DFT results

At the DFT (r2SCAN) level, Zr<sub>2</sub>Ir<sub>3</sub>Ga (P6<sub>3</sub>/mmc, #194) shows a ρλ figure of merit along the worst transport axis of 17.1 ×10⁻¹⁶ Ω m². According to DFT (r2SCAN), Ti2P (P-62m) has a N_3d(E<sub>F</sub>) of Ti in states/(eV·Ti atom) of 1.21 and a N_3p(E<sub>F</sub>) of P in states/(eV·P atom) of 0.082. At the DFT (r2SCAN) level, hexagonal Laves phase TaV<sub>2</sub> shows a mean Ta Bader volume of 18.0 Å³ and a mean V Bader volume of 13.4 Å³. At the hybrid DFT (HSE06) level, C<sub>5</sub>H<sub>4</sub>O<sub>2</sub>N<sub>2</sub> (P2<sub>1</sub>, #4) shows a computed minimum direct band gap of 4.33 eV and a computed fundamental gap including spin–orbit effects of 4.32 eV. According to DFT (r2SCAN), BaAgZnAs<sub>2</sub> (I-4m2, #119) (remark: metallic, and in good metals electrons carry most of the heat) has a B/G ratio of 2.94, a longitudinal speed of sound of 3.48 km/s, a transverse elastic wave velocity v<sub>t</sub> of 1.68 km/s, an average elastic wave velocity v<sub>m</sub> of 1.89 km/s, a Debye temperature θ<sub>D</sub> of 197 K and a minimum lattice thermal conductivity of 0.47 W m-1 K-1. According to DFT (r2SCAN), La<sub>2</sub>PdCuGe<sub>2</sub> (P-6m2, #187) has a 5d-projected electron count per La site in the occupied bands of 2.0, a centre of gravity of the occupied La 5d states with respect to the Fermi energy of -2.18 eV, a 4f-projected electron count per La site in the occupied bands of 0.2, a centre of gravity of the occupied La 4f states with respect to the Fermi energy of -1.39 eV, a 4d-projected electron count per Pd site in the occupied bands of 9.2 and a centre of gravity of the occupied Pd 4d states with respect to the Fermi energy of -3.25 eV. At the DFT (r2SCAN) level, Ca2Cu3Ga (P63/mmc) shows an interband contribution to ε<sub>2</sub> at 0.5 eV of 91, an interband contribution to ε<sub>2</sub> at 0.75 eV of 88, an interband contribution to ε<sub>2</sub> at 1 eV of 42, an interband contribution to ε<sub>2</sub> at 1.25 eV of 23, an interband contribution to ε<sub>2</sub> at 1.5 eV of 14 and an interband contribution to ε<sub>2</sub> at 2 eV of 18. At the DFT (r2SCAN) level, Cr<sub>3</sub>NiSb<sub>4</sub> (P-3m1, #164) shows a 5p-projected electron count per Sb site in the occupied bands of 3.6 and a centre of gravity of the occupied Sb 5p states with respect to the Fermi energy of -3.37 eV. At the DFT (r2SCAN) level, YbTiSbO<sub>6</sub> (P312, #149) shows a 5d-projected electron count per Yb site in the occupied bands of 1.0, an ytterbium 5d band centre (filled states only, valence band top at zero) of -2.79 eV, a 4f-projected electron count per Yb site in the occupied bands of 13, an ytterbium 4f band centre (filled states only, valence band top at zero) of -1.21 eV, a 3d-projected electron count per Ti site in the occupied bands of 1.9 and a titanium 3d band centre (filled states only, valence band top at zero) of -2.97 eV. At the DFT (r2SCAN) level, La<sub>3</sub>Mg<sub>2</sub>Sn<sub>4</sub> (C2/m, #12) shows a DOS(E<sub>F</sub>) (with SOC) of 0.42 per eV per atom. At the DFT (r2SCAN) level, Sc2HfGe2 (P4/mbm) shows a reflectance dip wavelength of 690 nm and a reflectivity at the dip of 39 %. According to r²SCAN shifted to the HSE06 gap, CsNpF<sub>8</sub> (P4/nmm, #129) has a static index of refraction (electronic only) of 1.82, an optical permittivity ε<sub>opt</sub> of 3.33, a RI at 589 nm of 1.93, a Δn (long-wavelength limit) of 0.016, a Δn at 589 nm of 0.004 and an Abbe coefficient of 9.6.